Calculated properties

We ran harmonic transition-state theory on rev-vdW-DF2 on Mo(cyclo[CCHCHCHCH])* dissociation on Si-terminated Mo$_{3}$Si(110) (forming Mo* + cyclo[CCHCHCHCH]*) (remark: this method missed its lab check on barriers; a much lower path may exist) and found that its log10(k$_{1}$/s⁻¹), forward step, T = 200 °C is -12.3, its log10(k$_{1}$/s⁻¹), forward step, T = 300 °C is -7.7, its log10(k$_{1}$/s⁻¹), forward step, T = 400 °C is -4.5 and its log₁₀(k_−1/s⁻¹), reverse step, per site with θ = 1 for each reacting adsorbate, T = 300 °C is 5.3.
When a Zn atom (bonded to 4 O; 2.42 Å from the defect) at interstitial H (charge -1; as H on metal; nearest metals Zn at 1.6 Å, Zn at 1.9 Å, Zn at 2.4 Å, Zn at 2.4 Å and Zn at 2.9 Å) in In-Zn-O in the amorphous phase (In:Zn at. ratio 1:5) is calculated with HSE06 on r2SCAN geometries (remark: such values missed their lab check; a learned potential made the glass; usually not the lowest form at this charge), the C_Q(⁶⁷Zn) is -17.0 MHz.
When the dissociation of adsorbed SiHCl$_{3}$ into adsorbed SiCl$_{3}$ and H on Mo(321) is calculated with RPBE//rev-vdW-DF2 (remark: the path may rise further; it probably has a faster way to split; only an estimate, as no saddle converged; further bonds break past the saddle), the activation energy from the adsorbed reactant is 0.14 eV and the transition-state energy relative to the gas-phase reactant is 0.21 eV.
We ran r²SCAN on the Ti interstitial in rhombohedral AlF$_{3}$ (remark: the spin is unsure; a lower state may be missing) and found that its Ti local moment for q = +3 (PAW sphere) is 0.93 μB, its Ti local moment for q = +2 (PAW sphere) is 1.79 μB, its Ti local moment for q = +1 (PAW sphere) is 2.27 μB, its Ti local moment for q = 0 (PAW sphere) is 1.75 μB, its Ti local moment for q = -1 (PAW sphere) is 2.12 μB and its Ti local moment for q = -2 (PAW sphere) is 1.55 μB.
When N at the Se site of a free-standing 2H-phase Janus WSSe monolayer is calculated with rev-vdW-DF2, the most stable charge state for E$_{F}$ at midgap is -1 e.
When a native Ga interstitial in InGaZnO$_{4}$ (space group P2/m) (Ga/Zn row ordering, q = +1, In site with 6 In–O bonds of 2.15–2.21 Å) is calculated with r²SCAN (remark: metastable, as the same atoms form a lower defect), the Q_In (Bader, single atom at r = 1.2 Å from the defect centre) is 1.29 e, the Q_Ga (Bader, single atom at r = 1.2 Å from the defect centre) is 1.45 e, the O Bader charge (mean of 2 atoms, 2.3 Å from defect centre) is -1.30 e, the Q_O (Bader, single atom at r = 2.4 Å from the defect centre) is -1.30 e, the O Bader charge (mean of 2 atoms, 2.5 Å from defect centre) is -1.29 e and the Q_O (Bader, single atom at r = 2.6 Å from the defect centre) is -1.30 e.
We ran r2SCAN+rVV10 on the etch step (*N)3Si(NH2) + HF(g) + HF(g) → (*N)2SiF(NH2) + *NH + HF(g) (HF breaking the Si-N back bond, with a second HF as the proton's relay) on NH$_{2}$/NH-terminated β-Si$_{3}$N$_{4}$(10$\bar{1}$0) (4.5 NH$_{2}$/nm², 4.5 NH/nm²) (A$_{cell}$ = 1.32 nm²) (remark: this method missed its lab check on barriers; a higher saddle may lie on the way; a lower path may exist; the saddle covers only a later part of the step; the saddle covers only part of the step) and found that its reverse barrier from the adsorbed products is 1.52 eV.
When Li (space group Fm-3m) (r2SCAN structure) is calculated with PBEsol + Boltzmann transport with a constant mean free path (remark: the same calculation in r2SCAN missed its lab check), the normal Hall coefficient at 295 K (low field, negative for n-type conduction) is -1.17 ×10⁻¹⁰ m³/C.
When methoxo(methyl)bis(methylcyclopentadienyl)hafnium adsorbed on a full inhibitor layer of aniline (bound by aniline + OH* → C6H6N* + H2O; 4.2 per nm²) on amorphous HfO$_{2}$ surface with an OH density of 6.7 nm⁻² (in-plane cell area 1.19 nm²) is calculated with r2SCAN+rVV10 (remark: not checked against measurements; one patch of a glass that a learned potential made), the molecular ΔE$_{ads}$ (negative for binding) is -0.81 eV.
When the reaction [C5H7O2]* + Mo(NMe2)4 → NMe2* + [C5H7O2]Mo(NMe2)3* (Mo(NMe2)4 = tetrakis(dimethylamido)molybdenum) at a full inhibitor layer of acetylacetone (enol) (bound by Hacac → C5H7O2* + ½ H2; 2.7 per nm²), less one molecule per cell, on pristine W(110) (in-plane cell area 1.48 nm²) is calculated with optB88-vdW//r2SCAN+rVV10 (remark: not checked against measurements), the energy of the adsorbed products relative to the separated reactants is -0.61 eV.
When interstitial Si in C (space group Fd-3m) (charge -1, 1 unpaired electron, no free-carrier scattering) is calculated with HSE06 (partly with r2SCAN force constants) + T-matrix and Boltzmann transport (remark: the same calculation in r2SCAN missed its lab check on dopants that give free carriers; leaves out scattering by the defect's spin or reorientation; from a small supercell, whose images affect the defect strongly), the defect concentration for a 10% reduction in lattice thermal conductivity at 300 K is 1.2e+18 per cm³ and the defect concentration for a 50% reduction in lattice thermal conductivity at 300 K is 1.7e+19 per cm³.
When Pca2_1 HfO$_{2}$:(La,Gd) with 6.25% La and 6.25% Gd on the cation sublattice and 3.12% charge-compensating V_O on the O sublattice (zero external stress, one Hf$_{28}$La$_{2}$Gd$_{2}$O$_{62}$ SQS supercell, one domain, index 1 for the long axis and 3 for the polar axis, pointing along P relative to fluorite) is calculated with GGA-PBEsol (remark: not checked against measurements), the elastic stiffness constant C$_{11}$ is 340 GPa, the elastic stiffness constant C$_{22}$ is 369 GPa, the elastic stiffness constant C$_{33}$ is 373 GPa, the elastic stiffness constant C$_{23}$ is 134 GPa, the elastic stiffness constant C$_{13}$ is 118 GPa and the elastic stiffness constant C$_{12}$ is 144 GPa.
When isolated Pt atom on defective free-standing ML InSe (one V_Se, upper face) is calculated with RPBE on r2SCAN+rVV10 geometries (remark: not checked against measurements), the penetration barrier through the sheet from the most stable site is 3.08 eV.
We ran DD-PBE0 on HSE06 geometries on an Au dopant on a Si site in α-quartz SiO$_{2}$ (charge 0, spin 1/2, about C1 symmetry, nucleus: O with 1 Si at 1.65 Å and 1 Au at 1.89 Å, 3.69 Å from the atom with the most spin) (remark: the sign means little, as η is near 1) and found that its ¹⁷O quadrupolar coupling constant C$_{Q}$ is -8.31 MHz.
When the reaction MoCl5 → MoCl4* + Cl* at a full inhibitor layer of CF3COOH (bound by CF3COOH → C2O2F3* + ½ H2; 5.6 per nm²), less one molecule per cell, on bare TiN(100) (1.78 nm² cell) is calculated with r2SCAN+rVV10, the d$_{TS}$(Mo–Cl), reacting atoms is 3.10 Å and the d$_{TS}$(Cl–Ti), reacting atoms is 2.33 Å.
We ran detailed balance with unit sticking on r2SCAN+rVV10//rev-vdW-DF2 on NiCp2 adsorbed on Si-terminated NiSi2(111) (remark: the same calculation in rev-vdW-DF2 missed its lab check on binding energies) and found that its log₁₀ of the desorption rate coefficient in s⁻¹ at 200 °C is 8.5, its log₁₀ of the desorption rate coefficient in s⁻¹ at 300 °C is 10.2 and its log₁₀ of the desorption rate coefficient in s⁻¹ at 400 °C is 11.4.